Computed values

formula & space group & theory & mean atomic volume [Å3/atom] \\
\hline
triclinic Lu$_{15}$UW$_7$SbO$_{48}$ & P1 & r²SCANh & 12.1 \\
orthorhombic Ta$_2$BC & Cmcm & r²SCAN & 11.3 \\